Calculated properties

With RPA@r²SCAN, we obtain for Si2GeC (P-4m2) (remark: doubtful: the cell and its end members may not have kept one structure) an energy of mixing from SiC and SiGe in the F-43m structure of 445.7 meV/atom.